First-principles data

Crystal & Symmetry & Method & Result \\
\hline
KRhSe₂ & R3̄m, rhombohedral & HSE06 hybrid DFT & theoretical lowest direct bandgap 1.95 eV; volumetric mass density 5.47 g cm⁻³ \\
Gd7ScSi6O24 & R3 & HSE06 hybrid DFT & theoretical lowest direct bandgap 6.54 eV \\